| Compound | Space group | Method | Field gradient Vzz (Gd) [×10²¹ V/m²] | Field gradient's asymmetry (Gd) | Quadrupole coupling size (Gd) [MHz] | Highest NQR line (Gd) [MHz] | Field gradient Vzz (B) [×10²¹ V/m²] | Field gradient's asymmetry (B) |
|---|---|---|---|---|---|---|---|---|
| GdB2C2 | P4/mbm, #127 | r²SCAN | 1.05 | 0.00 | 32.3 | 16.1 | 1.51 | 0.24 |